{"formula": "GaAl4N2P3", "sg": "I-4m2", "xc": "r²SCAN", "energy of formation [eV per atom]": -0.8}
{"formula": "MnPtNi4", "sg": "Cmmm", "xc": "GGA-PBEsol", "energy of formation [eV per atom]": -0.1}
{"formula": "CsIrS2", "sg": "P63/mmc", "xc": "BEEF-vdW", "energy of formation [eV per atom]": -0.7}
{"formula": "Hf4Zn2Ga5", "sg": "P2/m", "xc": "HSE06", "energy of formation [eV per atom]": -0.4}
{"formula": "CdZn3S4", "sg": "P-4m2", "xc": "r2SCAN-L", "energy of formation [eV per atom]": -0.9}
{"formula": "NaLuTe2", "sg": "P3m1", "case": "25% unlike-species pairs, P3m1 ordering", "xc": "r²SCAN", "energy of formation [eV per atom]": -1.2}
{"formula": "VIr2Co", "sg": "Pmmn", "xc": "MS-PBEl", "remark": "doubtful: it includes the strain energy of another functional's geometry", "energy of formation [eV per atom]": -0.4}
{"formula": "ScRe5", "sg": "C2/m", "xc": "r²SCAN", "energy of formation [eV per atom]": 0.0}
{"formula": "Ti5Co2", "sg": "C2/c", "xc": "HSE06", "remark": "doubtful: it includes the strain energy of another functional's geometry", "energy of formation [eV per atom]": 0.0}
{"formula": "RbB3S5", "sg": "P1", "xc": "r2SCAN-L", "remark": "doubtful: it includes the strain energy of another functional's geometry", "energy of formation [eV per atom]": -0.8}
{"formula": "Ir4Cu3Al", "sg": "I4/mmm", "xc": "OFR2", "energy of formation [eV per atom]": 0.0}
{"formula": "HfMo3N2", "sg": "P4mm", "xc": "r²SCAN", "energy of formation [eV per atom]": -0.8}